First-principles data

crystal	case	theory	remark	shift of the metal/oxide barrier for electrons (positive toward higher effective work function) [eV]
O_N in the TiN(001)/a-ZrO₂/TiN(001) stack	4.2 Å inside the electrode from interface 1, at a site bonded to 6 Ti, 8.6×10¹³ per cm²	PBEsol	one site in one model; the oxide holds a little charge at the Fermi level; only its sign was checked against measurements	-0.01
N vacancy in a stack of amorphous HfO₂ sandwiched between TiN(001) electrodes	4.2 Å inside the electrode from interface 1, at a site bonded to 6 Ti, 8.6×10¹³ per cm²	LAK	one site in one model; only its sign was checked against measurements	0.01
O vacancy in a stack of orthorhombic Hf0.5Zr0.5O2 between TiN(111) electrodes	1.1 Å from the electrode's outer plane at interface 1, at a site bonded to 3 Ti + 1 Zr, 6.3×10¹³ per cm²	r2SCAN	one site in one model; the oxide holds a little charge at the Fermi level; only its sign was checked against measurements	-0.02
C substituting for O in a W(110)/monoclinic HfO₂(010)/W(110) stack	1.4 Å from the electrode's outer plane at interface 1, at a site bonded to 1 Hf + 2 W, 9.4×10¹³ per cm²	LAK	one site in one model; the defect moves or rebonds away from this site; includes a wider rearrangement of the stack; only its sign was checked against measurements	0.06
O on N's site in a stack of amorphous HfO₂ between TaN(001) electrodes with 4.8 more O per nm²	4.4 Å inside the electrode from interface 1, at a site bonded to 6 Ta, 8.0×10¹³ per cm²	LAK	one site in one model; only its sign was checked against measurements	0.00
Al on Mo's site in a stack of monoclinic HfO2(010) between Mo(110) electrodes with 5.6 more O per nm²	in the electrode's outer plane at interface 1, at a site bonded to 9 Mo + 2 O, 9.4×10¹³ per cm²	LAK	one site in one model; only its sign was checked against measurements	-0.02
Ti_Hf in the Ti₃AlC(001)/m-HfO₂(001)/Ti₃AlC(001) stack	3.0 Å from the electrode's outer plane at interface 1, at a site bonded to 6 O, 7.5×10¹³ per cm²	PBEsol	one site in one model; another form of the defect shifts it differently; the oxide holds a little charge at the Fermi level; only its sign was checked against measurements	0.10
oxygen vacancy in TaN(001)/a-SiO₂/TaN(001) stack (+4.0 O/nm²)	3.9 Å from the electrode's outer plane at interface 2, in the amorphous SiO2, at a site bonded to 2 Si, 8.0×10¹³ per cm²	r2SCAN	one site in one model; only its sign was checked against measurements	-0.14
a Ru vacancy in a stack of amorphous Al2O3 between Ru(0001) electrodes	in the electrode's outer plane at interface 1, at a site bonded to 1 O + 9 Ru, 10.5×10¹³ per cm²	HSE06	one site in one model; includes a wider rearrangement of the stack; run without spin; only its sign was checked against measurements	-0.09